formula, space group, system, method, remark, result
Ti₃InC, "Pm-3m, cubic", in the Sc₃InC lattice, MACE-MPA-0 (machine-learned potential), -, VRH shear modulus G 36.65 GPa; Young's modulus (Voigt–Reuss–Hill average) 89.57 GPa; elastic stiffness constant C11 88.60 GPa; elastic stiffness constant C12 36.21 GPa; elastic stiffness constant C44 45.90 GPa; Poisson's ratio (Voigt–Reuss–Hill average) 0.222
BiScO₃ (bismuth scandium oxide), "R3c, rhombohedral", -, LAK, doubtful: it includes the strain energy of another functional's geometry, E_form -2.62 eV per atom